First-principles data

With rVV10, we obtain for Li₂TeIBr₅ [Cm, No. 8] (uniaxially strained by +2% along [100]) a lowest zone-center optical phonon frequency (negative if imaginary) of 55.32 cm^-1.

Calculations on InAl₂Se₃ [C2/m, No. 12] with HSE06+D3(BJ) yield a lowest zone-center optical phonon frequency (negative if imaginary) of 49.84 cm^-1.